Calculated properties

| Formula | Space group | System | Method | Remark | Result |
|---|---|---|---|---|---|
| InSb:Te (F-43m, N_Te = 9.0×10²⁰ cm⁻³, 6.25% of Sb sites) | - | neutral dopants in a periodic supercell, lattice constants fixed at the undoped r2SCAN+rVV10 values, without SOC | TASK on r2SCAN geometries | the same calculation in HSE06 missed its lab check | computed band-gap change ΔE<sub>g</sub> for jellium electron doping of the pure host to the same carrier concentration -0.018 eV |
| hydroxylated (010) face of beta-Ga<sub>2</sub>O<sub>3</sub> bearing 5.8 terminal and 5.8 bridging OH groups per square nanometer | - | Ga atom (in CH4GaO; bonded to O and C, and to 2 O of the surface) of the adsorbed product of the step O-GaMe2* + H2O → O-GaMe(OH)* + CH4 (earlier: GaMe3 binds at O-H and loses Me as CH4), adsorption density 0.73 nm⁻² | r2SCAN+rVV10 | the product may have lower forms | bonded Ga–O distance 1.92 Å; bonded Ga–C distance 1.93 Å; length of the shortest bond from gallium to surface oxygen 1.85 Å; longest adsorbate–surface Ga–O bond 1.96 Å; height h above the top non-H atom of the adsorbate-free slab -0.1 Å |
| α-quartz SiO<sub>2</sub> | - | nearest-neighbor Mg<sub>Si</sub>–Hf<sub>Si</sub> pair, charge -1, spin 1/2, about C1 symmetry, nucleus: Mg with 4 O at 1.83 to 2.03 Å, part of the defect, 2.03 Å from the atom with the most spin | r2SCAN on HSE06 geometries | HSE06, which gave the structure, may spread the hole too far | ²⁵Mg quadrupolar coupling constant C<sub>Q</sub> -21.8 MHz; ∫(ρ↑ − ρ↓) dV over the atom's Voronoi cell -0.006 electrons |
| antipolar orthorhombic (Pbca) ZrO2 with Al on 3.12% of the cation sites and Cl on 1.56% of the anion sites | - | stress-free, one quasi-random Zr31AlO63Cl cell | r2SCAN+rVV10 | - | Bader charge of Al (average) 2.58 e; Bader charge of Zr (average) 2.69 e; Bader charge of O (average) -1.35 e; Bader charge of Cl (average) -0.78 e |
| Zr-substituted 2H-MoSe<sub>2</sub> (P63/mmc, 4.17% of Mo replaced, N_Zr = 6.7×10²⁰ cm⁻³) | - | layered bulk, periodic dopants (q = 0), undoped r2SCAN+rVV10 cell, w/o SOC | r2SCAN on r2SCAN+rVV10 geometries | not checked against measurements | VBM shift upon doping, with host-core alignment 0.109 eV; VBM spectral weight 87 %; fraction of the valence band edge state on zirconium 3.1 %; dopant-induced CB edge shift (host-core reference) 0.041 eV; Bloch character retained by the conduction band edge 95 %; projection of the CBM state onto Zr 0.3 % |
| ZrN | Fm-3m | biaxial tension, ε<sub>xx</sub> = ε<sub>yy</sub>, σ<sub>zz</sub> = 0, z ⊥ (110) | DFT-r2SCAN | not checked against measurements; approximate; only a few wavevectors were tested | soft-phonon-limited theoretical strength (true stress) 36.2 GPa; biaxial ε<sub>eng</sub> at instability onset 9.8 % |
| C_O + H near the interface of amorphous HfO<sub>2</sub> on amorphous In<sub>2</sub>O<sub>3</sub> | - | d<sub>int</sub> = 2.3 Å (in a-In<sub>2</sub>O<sub>3</sub>, from interface #1) | DFT-HSE06 | one site in one model | total spin moment in charge state +5 0.00 μ_B |
| amorphous In2O3 | - | O atom (bonded to 4 In at 2.13 to 2.37 Å), defect-free, quenched sample 6 | HSE06 on r2SCAN geometries | such values missed their lab check; a learned potential made the glass | oxygen-17 quadrupolar coupling C_Q -2.47 MHz |